crystal; system; theory; shortest adsorbate-surface H(ads)···Se(surf) contact (non-bonded) [angstrom]; largest-magnitude change in B-H bond length on adsorption (signed) [angstrom]
B2H6 adsorbate on a substrate-free WSe2 monolayer; adsorbed as the whole molecule, 0.66 per square nanometre; r2SCAN+rVV10; 3.04; 0.003